AlGa2PBi2 in I-4m2; LDA; bulk modulus 56 GPa
Fe2BiSbO8 in Immm; r2SCAN (remark: not the ground state); mean Sb–neighbor distance (6 nearest neighbors) 1.998 angstrom
L12 VIr3; r2SCAN; frequency of the lowest Γ-point optical mode (negative values denote imaginary frequencies) 119.3 cm^-1
WNb3SSe7 in P3m1; GFN1-xTB (tight binding) (remark: doubtful: it relaxed to a cell whose proportions differ from the given one's by over 8%); density of states N(E) averaged over approximately EF ± 0.4 eV 0.842 states/eV per atom
TaWInC in P-6m2; r2SCAN; mass density 13.50 g/cm3; average distance from each atom to its closest neighbor 2.351 angstrom; a-axis lattice constant 3.150 angstrom; cell parameter along the c axis 14.08 angstrom; ⟨d⟩ from the W site to its 3 NNs 2.116 angstrom
silver aluminium oxide in P6_3/mmc, +1.12% [11-20]/[0001] shear strain; PBEsol; strain energy 0.094 meV atom⁻¹; σ_shear 0.220 GPa
Ba2ZrTiO6 in Fm-3m, uniaxial ε_[111] = +1.5%, ε⊥ = 0; TM; strain energy 2.674 meV atom⁻¹; uniaxial stress (tension positive) 4.398 GPa
Ba2SrIn2O6 in C2/m; r2SCANh; computed min. direct gap 2.925 eV